DFT results

PBEsol predicts that Au4Ni3La2 (space group Fmmm) has a density of states within about 0.4 eV of the Fermi energy of 0.541 states/eV per atom.
LDA gives TaGeTe4 (space group Cmc2_1) a density of states within about 0.4 eV of the Fermi energy of 0.415 states/eV per atom.
HSE06 predicts that neutral Te_{i} in La4CaTe5 (space group I4/m) (periodic cell with 30 atoms) has a density of states within about 0.4 eV of the Fermi energy of 0.412 states/eV per atom.
PBEsol gives Ni3Fe3Mn2 (space group P4mm) (remark: doubtful) a density of states within about 0.4 eV of the Fermi energy of 1.066 states/eV per atom, a spin polarisation near the Fermi level of 32.21 % and a largest local spin magnetic moment μ_spin of 2.770 μB.
HSE06 predicts that Zn9AgIr2 (space group P4/mmm) has a density of states within about 0.4 eV of the Fermi energy of 0.232 states/eV per atom.
r²SCAN+SOC gives substitutional vanadium on the titanium site (14-fold site) in Sn7Ti10 (space group P-31m) (1/20 substitution) a density of states within about 0.4 eV of the Fermi energy of 0.792 states/eV per atom.
HSE06 gives Al_{Ge} in Hf3Ge (space group P1) (1/8 substitution) a density of states within about 0.4 eV of the Fermi energy of 0.645 states/eV per atom.
PBEsol gives Ag_{Ir} (11-fold site) in Ir3Hf2Sc2 (space group R-3m) (1/21 substitution) a density of states within about 0.4 eV of the Fermi energy of 0.436 states/eV per atom.
r²SCAN+SOC predicts that GaCu2AuS4 (space group I-42m) has a density of states within about 0.4 eV of the Fermi energy of 0.578 states/eV per atom.
HISS gives In9Sc2Ca (space group P4/mmm) a density of states within about 0.4 eV of the Fermi energy of 0.386 states/eV per atom.
N12 gives Ni substituting for Cu in LaScCu4 (space group Cmmm) (1 in 16) a density of states within about 0.4 eV of the Fermi energy of 0.752 states/eV per atom.
vdW-DF-cx predicts that a neutral N interstitial in Zr4InGeN2 (space group P-6m2) (32-atom cell) has a density of states within about 0.4 eV of the Fermi energy of 0.424 states/eV per atom.
HSE06 gives Fe_{Co} (6-fold site) in Co9LaMg2 (space group R-3m) (x_Fe = 11.1%) a density of states within about 0.4 eV of the Fermi energy of 0.457 states/eV per atom, a spin polarisation near the Fermi level of -39.97 %, a net μ_spin per cell of 16.61 μB and a largest local spin magnetic moment μ_spin of 3.164 μB.
PBEsol predicts that Pt_{Ti} in NiAs-type titanium monoselenide (space group P6_3/mmc) (1/18 substitution) has a density of states within about 0.4 eV of the Fermi energy of 0.682 states/eV per atom.
WC gives SnCu2 (space group P4/nmm) (remark: doubtful) a density of states within about 0.4 eV of the Fermi energy of 0.320 states/eV per atom.
LDA predicts that cubic Laves phase Cr2Nb has a density of states within about 0.4 eV of the Fermi energy of 1.150 states/eV per atom.
r²SCAN+SOC gives Pb_{In} (site 4 of 6) in In6Ag2Au5Sb2 (space group P1) (1/12 substitution) a density of states within about 0.4 eV of the Fermi energy of 0.316 states/eV per atom.
PBEsol predicts that Ni substituting for Sn in IrSn2 (space group Fm-3m) (1 in 16) has a density of states within about 0.4 eV of the Fermi energy of 0.502 states/eV per atom.
PBEsol predicts that neutral Ti_{Pd} in Pd3Pt3Ti2 (space group P6_3/mmc) (periodic cell with 48 atoms) has a density of states within about 0.4 eV of the Fermi energy of 0.489 states/eV per atom.
optB88-vdW predicts that LaRh4Ge2 (space group P42/mnm) has a density of states within about 0.4 eV of the Fermi energy of 0.713 states/eV per atom.
PBEsol predicts that neutral v_{In} (site 4 of 5) in In12La3Mg (space group P4/mmm) (periodic cell with 32 atoms) has a density of states within about 0.4 eV of the Fermi energy of 0.501 states/eV per atom.
r²SCAN+SOC predicts that neutral Va_{Rh} (next to 4 Pt, 4 Rh and 4 V) in PtRh2V (space group Ama2) (periodic cell with 32 atoms) has a density of states within about 0.4 eV of the Fermi energy of 0.795 states/eV per atom.
MGGAC predicts that neutral B_{i} in Hf3C2Sn MAX phase (periodic cell with 36 atoms) has a density of states within about 0.4 eV of the Fermi energy of 0.280 states/eV per atom.
vdW-DF gives neutral v_{Ge} in Ba2GeTe5 (space group Cm) (periodic cell with 32 atoms) a density of states within about 0.4 eV of the Fermi energy of 0.225 states/eV per atom.